Simulation summary

PET-OMAD-S (machine-learned potential) gives Al₂As₆BGaIn₂ in Cm a formation enthalpy of -0.16 eV per atom.